hybrid DFT (HSE06) run on interstitial H near the interface of amorphous ZrO2 on amorphous Al2O3, 1.7 Å into the amorphous Al2O3 from interface 1, bonded to 1 O at charge +1, bonded to 1 Al at charge -1 (remark: one site in one model; the H stays a proton, with its electrons on the stack's own atoms; this method missed its lab check) finished: isotropic HFCC (91Zr) of the atom with the largest spin population, charge state 0 = 62.3 MHz
harmonic transition-state theory on optB88-vdW//rev-vdW-DF2 run on the reaction SiCl4* → SiCl3* + Cl* on Si-terminated C54-TiSi2(111) precovered with 8.8 Si per nm², 1.36 nm² cell (remark: the same calculation in rev-vdW-DF2 missed its lab check on clean surfaces' barriers; DFT didn't follow the whole path) finished: 200 °C forward rate constant, log10(k/s⁻¹) = 5.4, 300 °C forward rate constant, log10(k/s⁻¹) = 6.6, 400 °C forward rate constant, log10(k/s⁻¹) = 7.4, log10 of the backward rate constant in site⁻¹ s⁻¹ at 300 °C and unit coverages = 1.4, common logarithm of the reaction probability per molecule striking the surface from the gas at 300 °C = -5.1
binary-encounter-Bethe (BEB) theory on Hartree-Fock orbitals with an ωB97M-V threshold run on gaseous Ga(NHMe), name: (methylamido)gallium (remark: not checked against measurements) finished: total EI cross section (10 eV) = 0.406 Å², total EI cross section (12 eV) = 1.11 Å², total EI cross section (15 eV) = 2.10 Å², total EI cross section (20 eV) = 3.93 Å², total EI cross section (30 eV) = 6.36 Å², total EI cross section (50 eV) = 8.29 Å²
HSE06 on r2SCAN+rVV10 geometries run on 3-layer stack of BN in Ab Ca Ab stacking, sites labeled bottom to top, uppercase for anions and lowercase for cations (remark: not checked against measurements) finished: VBM energy at 0.95 of the way from Γ to K, with the vacuum level above the slab set to zero = -6.549 eV, contribution of layer 1 from the bottom to the valence band maximum = 13 %, contribution of layer 2 from the bottom to the valence band maximum = 74 %, contribution of layer 3 from the bottom to the valence band maximum = 13 %, M-valley conduction band edge Ec relative to the vacuum level on the upper side = -0.795 eV, fraction of the CBM state localized on layer 1 from the bottom = 28 %
HSE06-D3(BJ)//r2SCAN+rVV10 run on NH2/NH-terminated β-Si3N4(0001) (6.0 NH2 nm⁻², 6.0 NH nm⁻²), reaction N-H* + Hf(NEtMe)4 → N-Hf(NEtMe)3* + HNEtMe (first ligand exchange), in-plane supercell area 1.50 nm² (remark: r2SCAN+rVV10 missed its lab check on barriers) finished: Ea (relative to the adsorbed state) = 0.87 eV, ΔETS with reactants at infinite separation as reference = -0.17 eV, reverse barrier from the adsorbed products = 0.38 eV
DFT (r2SCAN) run on diamond cubic Si (Fd-3m), Pt on Si's site next to interstitial H, charge -1, C1 but nearly Cs symmetry, atom: the defect's H, with 1 Pt as neighbours (remark: the ground state's spin is unsure) finished: on-site force constant along the stiffest axis (all other atoms fixed) = 14.9 eV/Å², self-force constant along the middle principal axis with the rest of the lattice frozen = 1.38 eV/Å², on-site force constant along the softest direction (all other atoms fixed) = 1.14 eV/Å², ΔZPE (H − D, harmonic approximation) = 57 meV
CCSD(T)//ωB97X-D3(BJ) run on gaseous SiMe(NH2)2, name: diamido(methyl)silicon (remark: not checked against measurements) finished: IP_vert = 6.80 eV, adiabatic ionization energy (AIE) = 5.42 eV, vertical electron affinity EA_v = 0.26 eV, EA_adiab = 0.82 eV, E(neutral) − E(anion) at the anion's equilibrium geometry = 1.67 eV
ωB97X-D3(BJ) run on gaseous AlMe(OH), name: hydroxo(methyl)aluminium finished: Al–C distance = 1.965 angstrom, Al–O distance = 1.711 angstrom, C–Al–O valence angle = 115 deg